DFT results

Cs4Na2Li2Te3Se (Fmm2) | r2SCAN+D3(BJ) | reciprocal of the direction-averaged inverse hole effective mass 0.935 m_0
Hf3 O8 Sn1 (I-42m) | optB86b-vdW (remark: doubtful: the cell and its end members may not have kept one structure) | ΔE_mix vs. P42/nmc HfO₂ and P42/nmc SnO₂ -8.330 meV per atom
F1 K1 Rb2 Te1 (P4/mmm) | PBEsol+D3 | computed E_g 2.13 eV
Hf2 N1 Zn1 (R-3m) | optB86b-vdW | mean atomic volume 15.3 Å^3/atom
Ir2 Nb5 Ta1 (P-4m2) | PBEsol | bulk modulus 243 GPa
As2 Bi1 O8 Sc1 (Pnc2) | GAM (remark: doubtful: it includes the strain energy of another functional's geometry) | ΔE_mix vs. Pbcn BiAsO₄ and Pbcn ScAsO₄ 26.34 meV per atom
Hf1 S1 Se1 (P3m1), -4.5% (0001) biaxial strain | rev-vdW-DF2 | mean atomic volume 21.8 Å^3/atom
Sr3FeO (Pm-3m) | LDA | net magnetization 0.46 μB/atom